Calculated properties

LAK on r2SCAN geometries run on amorphous Ga₂O₃ (a-Ga₂O₃), O atom (bonded to 3 Ga; 3.88 Å from the defect) at an O vacancy holding two H (charge +2; as one H on metal and a hydroxyl; the missing O was bonded to 3 Ga; nearest metals Ga at 1.8 Å, Ga at 1.9 Å, Ga at 2.4 Å, Ga at 3.1 Å and Ga at 3.5 Å) (remark: such values missed their lab check; a learned potential made the glass) finished: quadrupole coupling C_Q of ¹⁷O = 5.98 MHz
transition-state theory on optB88-vdW//r2SCAN+rVV10 run on a-Si₃N₄ surface bearing 4.3 NH₂ groups and 4.3 NH groups per nm², tetrakis(dimethylamido)titanium adsorbed on a full inhibitor layer of acetic acid (bound by AcOH + NH2* → C2H3O2* + NH3; 4.3 per nm²), less one molecule per cell,, cell footprint 1.16 nm², gas pressure set to 10 Pa (remark: not checked against measurements; one patch of a glass that a learned potential made; the slab has a lower form; with estimated vibrations) finished: log10 of the equilibrium fractional coverage by the intact molecule, ignoring reactions (250 °C) = -5.3
B3LYP-D4/C-PCM with no outer waters run on [Cd(OH)(H₂O)₅]+ in water, octahedral, S = 0 finished: highest harmonic wavenumber = 3833 cm-1
LAK run on orthorhombic niobium nickel telluride NbNiTe₅ (Cmcm, No. 63), relaxed using the r2SCAN functional, a the shortest axis and c the longest (remark: without dispersion, so weakly bound layers or chains may lie too far apart) finished: ballistic conductance per area (across the (001) plane) = 0.199 ×10¹⁵ S/m², ballistic conductance per area (across the (100) plane) = 0.283 ×10¹⁵ S/m², ballistic conductance per area (across the (010) plane) = 0.0646 ×10¹⁵ S/m², ballistic conductance per area (across the (110) plane) = 0.274 ×10¹⁵ S/m², ballistic conductance per area (across the (101) plane) = 0.279 ×10¹⁵ S/m², ballistic conductance per area (across the (011) plane) = 0.142 ×10¹⁵ S/m²
optB88-vdW//r2SCAN+rVV10 run on bare TiN(100) surface, bis(cyclopentadienyl)dimethylhafnium adsorbed, 1.16 nm² supercell (remark: not checked against measurements) finished: molecular adsorption energy (negative if bound) = -0.99 eV
PBEsol run on orthorhombic TiSi₂ (titanium disilicide) (Fddd, No. 70), nitrogen atoms inserted at random interstitial positions, c = 6.2/100 per lattice site finished: density = 4.12 g/cm³, volume change from the perfect crystal with as many sites (uncertain by 0.5 points or more) = 3.9 %
optB88-vdW//rev-vdW-DF2 run on the reaction SiCl3N(CH3)2* → N(CH3)2* + SiCl3* on Si-terminated CoSi2(111) (remark: the same calculation in rev-vdW-DF2 missed its lab check; only an estimate, as no saddle converged) finished: activation barrier from the adsorbed reactant = 1.25 eV, energy of the transition state relative to the gas-phase reactant = 0.47 eV
rev-vdW-DF2 run on the reaction Ta(CH3)* → Ta(CH2)* + H* on Si-terminated TaSi2(10-12) (remark: this method puts whole depositions too far uphill) finished: reaction energy (each species adsorbed separately) = 0.27 eV
r2SCAN-D4//PBE0-D3(BJ) run on gas-phase reaction HfCp(NMe2)3 → HfCp(NMe2)2 + NMe2 (remark: not checked against measurements) finished: bond dissociation enthalpy at 298 K = 348.9 kJ/mol
harmonic transition-state theory on optB88-vdW//rev-vdW-DF2 run on the reaction Mo(cyclo[C(CHCH3)CHCHCHCH])(EtCp)* → Mo(EtCp)* + cyclo[C(CHCH3)CHCHCHCH]* on Mo(110) (remark: the same calculation in rev-vdW-DF2 missed its lab check on barriers) finished: log10 of the forward rate constant in s⁻¹ (200 °C) = 8.0, log10 of the forward rate constant in s⁻¹ (300 °C) = 9.0, log10 of the forward rate constant in s⁻¹ (400 °C) = 9.6, log10 of the backward rate constant in s⁻¹ (300 °C, per site at unit coverages) = 8.4
rev-vdW-DF2 run on the reaction Si(CH3)3* → Si(CH3)2* + CH3* on Ru(0001) (remark: this method missed its lab check) finished: activation barrier from the adsorbed reactant = 0.17 eV
rev-vdW-DF2 run on diamond(111) with 1 ML of H (one on each surface C atom), band of the rock of CH3 bonded to Si (the lower in wavenumber of 2 such; 2 modes per cell) at the reacting site after the step C-H* + SiMe3(NMe2) → C-SiMe3* + HNMe2, cell area 0.9 nm² (remark: the product may have lower forms) finished: harmonic wavenumber (intensity-weighted mean) = 759 cm-1